First-principles data

Hf(NEtMe)4 adsorbed on a free monolayer of MoS2, with one top S in 16 missing, coverage 0.72 per nm², intact / r2SCAN+rVV10 (remark: the gap nearly closes, so it's sensitive to the cell and method) / closest nonbonded contact between adsorbate H and surface S 2.80 angstrom / largest Δr(Hf–N) upon adsorption -0.018 angstrom / largest Δr(C–H) upon adsorption 0.010 angstrom